DFT results

With r²SCAN, we obtain for substitutional La at the Si site near the interface between SiO2 and the polar faces of 4H-SiC (in 4H-SiC, 0.9 Å from C-face SiO2/4H-SiC(000-1) interface 2, site coordinated by 4 C) (remark: one site in one model; one charge is only metastable; includes a wider rearrangement of the stack; not converged with the cell's size) a thermodynamic transition level ε(-1/-2) relative to the 4H-SiC valence band maximum of 2.83 eV.
With TASK, we obtain for a C dangling bond (backed by three Si) with added F near the interface of Al2O3 on 4H-SiC(0001) (1.0 Å into the 4H-SiC from interface 2, the C face, (000-1), of 4H-SiC against Al2O3) (remark: one site in one model; a lower structure may be missing; the passivant doesn't stay bonded at the defect; the defect moves or rebonds away from this site; its depth differs with its charge; the same calculation in HSE06 missed its lab check) a thermodynamic transition level ε(0/-1) relative to the 4H-SiC valence band maximum of 0.30 eV.